Computed values

fcc Rh Σ7 (321)[1̄11] symmetrical tilt boundary containing Mg, solute on the Rh site 3.4 Å away from the interface plane, boundary area of 0.81 nm² per solute atom
functional: r²SCAN
remark: this method missed its lab check
segregation energy from a substitutional site in bulk Rh (negative if bound): -0.16 eV